First-principles data

bare W(110), reaction Hf(OiPr)4 → Hf(OiPr)3* + OiPr* (Hf(OiPr)4 = tetraisopropoxohafnium) at a full inhibitor layer of (dimethylamino)trimethylsilane (bound by SiMe3(NMe2) → SiC5H14N* + ½ H2; 2.0 per nm²), 1.48 nm² cell, gas at 10 Pa / transition-state theory on r2SCAN+rVV10 (remark: not checked against measurements; the inhibitors move aside, over an unknown barrier; with estimated vibrations) / log10 of the forward prefactor in s⁻¹ at 250 °C, with the adsorbed state as the initial state 10.3 / log10(k/s⁻¹) from the adsorbed state at 250 °C -18.0
amorphous SiO2 with 4.1 OH per nm², reaction Hhfac → hfac* + H* (by O-H scission, opening one of the surface's Si-O bonds; Hhfac = hexafluoroacetylacetone (enol)), 1.45 nm² cell, gas at 10 Pa / transition-state theory on r2SCAN+rVV10 (remark: this method missed its lab check on sticking probabilities; one patch of a glass that a learned potential made; the slab has a lower form; with estimated vibrations) / log10 of the forward prefactor in s⁻¹ at 250 °C, with the adsorbed state as the initial state 10.7 / log10(k/s⁻¹) from the adsorbed state at 250 °C 1.7